DFT results

Formula, Symmetry, Method, Remark, Formation energy [eV per atom]
K2WOCl5, I4mm, BLYP, doubtful: it includes the strain energy of another functional's geometry, -1.8